First-principles data

crystal; space group; case; functional; remark; result
monoclinic Sn3SrSe4; Pm, No. 6; conduction-band electrons; r2SCAN with spin–orbit coupling; The undoped crystal's own electrons and holes change the coefficient by 10 μV/K or more up to 10¹⁸ per cm³ at 900 K, and the second set's often at heavier doping and lower temperature too. Those values hang on the gap, and on giving electrons and holes the same relaxation time. r2SCAN usually makes a gap too narrow. HSE06 gives these bands a gap of 0.83 eV; "Seebeck coefficient at 900 K (doping 1e+18 per cm³) -333 μV/K; Seebeck coefficient at 900 K (doping 1e+19 per cm³) -417 μV/K; Seebeck coefficient at 900 K (doping 1e+20 per cm³) -234 μV/K; Seebeck coefficient at 900 K (doping 1e+21 per cm³) -99 μV/K"
rhombohedral NdKS2; R-3m, No. 166; -; r2SCAN and r2SCAN+rVV10; -; "electronic permittivity 4.58; ionic permittivity 7.39; refractive index 2.14; birefringence 0.286; reflectance below the gap 0.132; electronic polarisability 14.3 Å³ per formula unit"